Calculations on a Pb substitutional on In (site 1 of 3) in La2RhIn8 (Cmmm, orthorhombic) (1 in 24) with GGA-PBEsol yield a substitution energy of 0.02 eV.
Calculations on a Co substitutional on Zn in stannite Cu2ZnSiTe4 (1 in 4) with MACE-MPA-0 (machine-learned potential) yield a substitution energy of 1.33 eV.
Calculations on a H substitutional on O (site 7 of 8) in SrZrP2O8 (P-1, triclinic) (1 in 32) with r2SCAN+D3(BJ)-ATM (remark: doubtful: it includes the strain energy of another functional's geometry) yield a substitution energy of 6.45 eV.
With HSE, we obtain for a Ga substitutional on Si in Y6Si2SbTe3 (P-1, triclinic) (1 in 6) (remark: doubtful: it includes the strain energy of another functional's geometry) a substitution energy of 0.87 eV.
With SevenNet-l3i5 (machine-learned potential), we obtain for a Sn substitutional on Ga in CuHg2GaSe4 (I-4, tetragonal) (1 in 5) a substitution energy of 0.68 eV.
Calculations on a Ni substitutional on Al in strontium aluminum niobate (Sr2AlNbO6) (Fm-3m, cubic) (1 in 4) with GGA-PBEsol yield a substitution energy of 6.24 eV.
Calculations on Mg substituting for Bi (3-fold site) in pilsenite (Bi4Te3) (R-3m) (1 in 16) with GGA-PBEsol yield a substitution energy of 0.41 eV.
Calculations on a Ge substitutional on Si (8-fold site) in Nb5Si4 (P63/mcm, hexagonal) (1 in 16) with PET-OMat-S (machine-learned potential) yield a substitution energy of 0.59 eV.